DFT results

With PBEsol+D3(BJ), we obtain for K2Al2S3Te (C2) (on the lattice of Ag2Al2S3Te) an electron band mass of 0.54 m₀. With SOGGA, we obtain for monoclinic MgIn2HfN4 (P2/m) an electron band mass of 0.27 m₀. With rSCAN, we obtain for tetragonal CsLaTi2O6 (P4/mmm) (remark: doubtful) an electron band mass of 0.69 m₀. Calculations on rhombohedral C3I3Sb3 (R-3c) (3 GPa) with HSE06+D3 yield an electron band mass of 0.52 m₀.